Computed values

formula  space group  system  method  remark  result
CsCl-type AgGd  -  -  DFT (PBEsol)  -  resistivity at 300 K (a) 20 μΩ cm; resistivity at 300 K (b) 25 μΩ cm; resistivity at 300 K (c) 25 μΩ cm
brannerite-type magnesium metavanadate  -  Si incorporated on the vanadium sublattice, at the defect's most favorable μ limit  r²SCAN with HSE06 band edges  -  formation energy with Fermi level at valence band top (charge +2) 0.21 eV; formation energy with Fermi level at valence band top (charge 0) 2.64 eV; formation energy with Fermi level at valence band top (charge -1) 4.29 eV
β-tin(II) tetraborate  -  B interstitial  r²SCAN with HSE06 band edges  further charges may be stable  transition level above valence band (+3/+2) 3.00 eV; transition level below conduction band (+3/+2) 1.79 eV; transition level above valence band (+2/+1) 3.44 eV; transition level below conduction band (+2/+1) 1.35 eV
C3H11AlOSi  C2/c, #15  free holes  HSE06 + SOC  -  Seebeck coefficient at 300 K (doping 1e+21 per cm³) 131 μV/K
Rh2BaP2  I4/mmm, #139  -  r2SCAN meta-GGA  -  compliances at 0 K (S11 + S12) 5.21 1/TPa; compliances at 0 K (S13) -2.36 1/TPa
natrotantite (Ta4Na2O11)  -  Ni incorporated on the Ta sublattice, crystallographic site 18e, x/a = 0.36, y/b = 0, z/c = 0.25  r²SCAN with HSE06 band edges  further charges may be stable  emission width at 300 K (hole capture at charge -3) 0.64 eV
AuFe2TlCl8  P-1, #2  -  r²SCAN+U+rVV10  -  sizes of spin moments (with spin-orbit coupling, Fe) 3.86 μB; sizes of spin moments (with spin-orbit coupling, Cl) 0.14 μB
a-Sb10Se90 (at.%)  -  -  r²SCAN+rVV10  -  mean coordination 2.110; formation energy 0.023 eV/atom
Bi2Se3/MoSe2 vdW heterojunction  -  -  HSE06 with a spin-orbit shift  -  calculated lower sheet's gap 1.795 eV; calculated upper sheet's gap 0.792 eV
Ba3AsS  P21/m  -  r²SCAN+rVV10  -  net magnetic moment 0.00 μB per atom
Nb4PdCo2Se12  C2/m, #12  free holes  r²SCAN + SOC  The undoped crystal's own electrons and holes change the coefficient by 10 μV/K or more up to 10²⁰ per cm³ at 300 K, up to 10²¹ at 600 K and up to 10²¹ at 900 K, and the second set's often at heavier doping and lower temperature too. Those values, of which some even have their sign reversed, hang on the overlap, and on giving electrons and holes the same relaxation time. r2SCAN can close a real gap  highest power factor over relaxation time (600 K) 2.1 ×10¹⁰ W/(m K² s); highest power factor over relaxation time (900 K) 2.2 ×10¹⁰ W/(m K² s)
VCu2S4  P-42m, #111  -  r²SCAN+rVV10  -  net magnetic moment 0.00 μB per atom